According to DFT-r2SCAN, La8PtAu2 (space group C2/m) has an E_form of -0.57 eV atom⁻¹.

At the DFT-r2SCAN level, Ag substituting for Rh (site 2 of 2) in HfRh6Sb (space group P4/mmm) (1 in 24) shows a ΔE_sub of 1.08 eV.

At the rMS-RPBEl level, the Fe(Co) defect (next to 9 Co and 3 Ni) in Co3Ni (space group P-6m2) (16.7% Fe-doped) shows a density of states within about 0.4 eV of the Fermi energy of 0.797 states/eV per atom, a spin polarization near the Fermi level of -61.40 %, a net spin magnetisation per cell of 12.55 μ_B and a maximum spin magnetic moment on a single atom of 2.638 μ_B.

According to BEEF-vdW, TaRhCu4 (space group F-43m) has a density of states within about 0.4 eV of the Fermi energy of 0.395 states/eV per atom.